SrHCl₃ [P2₁/c] was studied in r2SCAN meta-GGA, where its DOS effective mass md* of the conduction band equals 0.43 m0, its effective density of states at the conduction band edge at 300 K equals 7.2e+18 per cm³, its energy offset of the second conduction band from the first equals 0.30 eV, its hole eff. mass equals 4.8 m0, its hole DOS effective mass equals 5.4 m0 and its valence band effective density of states Nv at 300 K equals 3.2e+20 per cm³.
BaMg3Rh2 [P6/mmm] was studied in r2SCAN meta-GGA, where its mean atomic volume equals 22 Å³/atom.